gas-phase dissociative ionization e⁻ + S(NMe2)2 → S(NMe2) + NMe2⁺ (rearranged) + 2 e⁻; PBE0-D3(BJ)//ωB97X-D3(BJ) (remark: not checked against measurements); thermochemical reaction threshold ΔE(0 K): 7.85 eV
bare silicon (001) surface with a 2×1 reconstruction, band of the umbrella of SiH3 bonded to Si (mixed with the wag of SiH2 bonded to C and Si; one mode per cell) at the reacting site after the step Si2H6(g) → Si2H5* + H* (at the two atoms of one dimer (bare Si and bare C)), 2.4 nm² cell; DFT-PBEsol (remark: not checked against measurements; the product may have lower forms); out-of-plane IR intensity per cell: 1.2 km/mol
clean Ru(10-10), recoil ejection of Ru from the surface, kick 25° from the outward normal at a random open azimuth to the Ru atom, which has 8 Ru-Ru bonds to the surface and is outermost, 0.92 nm² cell at 0 K, one trajectory after a recoil of 11.24 eV; r2SCAN molecular dynamics; rise in potential energy 128.13 fs into the simulation: 7.24 eV; rise in potential energy 162.59 fs into the simulation: 7.49 eV; rise in potential energy 201.72 fs into the simulation: 7.53 eV
zincblende indium monophosphide, (Si<sub>In</sub> + Mg<sub>In</sub>) complex, charge 0, Cs symmetry, local vibrational mode: the 3rd highest of 12 found about its light atoms; HSE06 at r2SCAN's lattice (remark: further local modes may be missing); harmonic wavenumber for a supercell of 64 lattice sites with single-k-point sampling: 411 cm-1
Nb segregated at the Σ3 (112)[1-10] symmetric tilt grain boundary in fcc Ir, one solute atom per 0.72 nm²; DFT (r2SCAN) (remark: not checked against measurements); free surface segregation energy E<sub>seg</sub> (bulk Ir substitutional reference, as-cleaved solute site, exothermic negative): 0.13 eV
hydroxylated monoclinic HfO<sub>2</sub> (-111) facet with 2.3 terminal OH and 2.3 μ-OH groups per nm², Br atom (in Br3Si; bonded to Si, and to Hf of the surface; one of 2 alike) of reacted SiBr4 (split into Br3Si (on Hf and O) and Br (on Hf)), coverage 0.76 per nm²; PBEsol ΔSCF on r2SCAN+rVV10 geometries (remark: its lab check passed, but had no case like this; other products may be lower); Br 3d5/2 core ionization energy (relative to the vacuum level of the surface with no adsorbate, calibrated using one experimental peak): 74.69 eV
the reaction MoI4* + Si* → MoI3* + SiI* on Si-terminated tetragonal MoSi2(112) precovered with 16.9 Si per nm², 1.24 nm² cell; r2SCAN+rVV10//rev-vdW-DF2 (remark: the same calculation in rev-vdW-DF2 missed its lab check on clean surfaces' barriers; the layer has a lower arrangement that the search missed; the barrier may be too high, as the path starts above the reactants' lowest state; the surface itself rearranges; the layer rearranges into a lower form than its reference; the clean surface's value is doubtful); TS energy shift, covered minus clean surface, gas-referenced: 0.24 eV
amorphous Mo36Si24N40, melt-quenched; r2SCAN on PBEsol geometries (remark: a learned potential made the glass); approximate Mo share of the PDOS at E<sub>F</sub>: 87 %; approximate Si share of the PDOS at E<sub>F</sub>: 4 %; approximate N share of the PDOS at E<sub>F</sub>: 9 %
clean TiN(100), ordered monolayer of the thiol C6HF5S (R-SH → RS* + ½ H2, R = pentafluorophenyl), 3.2 molecules per nm², 2 per cell; rev-vdW-DF2 (remark: this kind of calculation missed its lab check; such tilts were far too large); mean tilt angle θ of the tails relative to the surface normal: 44.5 deg
reactant complex of the gas-phase ligand exchange Sc(Me-amd)Cp2 + AlH3 → ScHCp2 + AlH2(Me-amd), singlet; Me-amd: N,N'-dimethylacetamidinate; r2SCAN-D4//ωB97X-D3(BJ) (remark: not checked against measurements); H<sub>rel</sub> (298 K, separated reactants as zero): -102.1 kJ mol⁻¹
the reaction Cu(acac)2(g) + 2/7 (CH3)3CNH2(g) → Cu(s) + 2 CH3CHO(g) + 16/7 CH3CCH(g) + 2/7 CO(g) + 2/7 NO(g) + 5/7 O2(g), acac: acetylacetonate; RPBE//rev-vdW-DF2 (remark: this method missed its lab check, putting depositions too far uphill); electronic contribution to the reaction energy: 7.72 eV; reaction free energy ΔG(T = 200 °C, p<sub>i</sub> = 1 bar for each gas): 3.77 eV; reaction free energy ΔG(T = 300 °C, p<sub>i</sub> = 1 bar for each gas): 3.04 eV; reaction free energy ΔG(T = 400 °C, p<sub>i</sub> = 1 bar for each gas): 2.32 eV
vapor-phase oxidative addition (OA) step PtCl₂(CO) + H₂S → PtH(SH)Cl₂(CO); CCSD(T)//ωB97X-D3(BJ) (remark: the same calculation in ωB97M-V missed its lab check on transition metals' reaction enthalpies; a species has a lower, rearranged form); reaction enthalpy ΔH<sub>r</sub> (298 K): -29.7 kJ mol⁻¹
N-doped 4H-SiC (P6₃mc, 0.781% of Si sites substituted, 3.8×10²⁰ cm⁻³), periodic array of neutral dopants, site beside 4 C (quasi-cubic), at the undoped r2SCAN lattice, site symmetry m, no spin-orbit coupling; LAK on r2SCAN geometries (remark: not checked against measurements; another form is close in energy, and other methods may prefer it); calculated average majority-spin in-gap impurity band energy relative to the VBM: 1.06 eV; calculated energy of the in-gap impurity band bottom in the majority-spin channel with respect to the valence band edge: 0.94 eV; calculated energy from the top of the valence band to the top of the majority-spin impurity band within the bandgap: 1.12 eV; degree of filling of the spin-majority impurity band in the forbidden gap: 100 %; N character of the majority-spin in-gap impurity band: 35 %; contribution from the neighbours of N to the impurity band in the band gap (majority spin): 33 %
α-cristobalite SiO<sub>2</sub>(101) surface with 4.9 single silanol groups per nm², band of the Si-O stretch of OH bonded to Si (mixed with the motion of the slab's own bonds; the highest in wavenumber of 3 such; one mode per cell) at the reacting site after the step O-H* + SiPh(OMe)3 → O-SiPh(OMe)2* + MeOH, 1.6 nm² cell; DFT-PBEsol (remark: not checked against measurements; another conformer than in r2SCAN+rVV10; the product may have lower forms); out-of-plane IR intensity per cell: 15 km/mol
the reaction Al(CH3)2Cl* → Al(CH3)Cl* + CH3* on Al/Ni-terminated NiAl(110) precovered with 8.5 CO per nm², 0.94 nm² cell; rev-vdW-DF2 (remark: this method missed its lab check on clean surfaces' barriers; the barrier may be too high, as the path starts above the reactants' lowest state; it binds differently on the clean surface); TS energy shift, covered minus clean surface, gas-referenced: 1.05 eV
alpha-Al2O3 (R-3c), Mg on Al's site next to Zr on Al's site, charge -1, spin 1/2, about C1 symmetry, nucleus: O with 2 Al at 1.78 to 1.89 Å, 1 Mg at 1.98 Å and 1 Zr at 2.15 Å, 2.15 Å from the atom with the most spin; r2SCAN on HSE06 geometries (remark: in a test radical the isotropic part was over 25% off the all-electron value); ¹⁷O isotropic hyperfine coupling constant: -9.98 MHz; anisotropic ¹⁷O hyperfine coupling constant b (A∥ = a + 2b): -3.46 MHz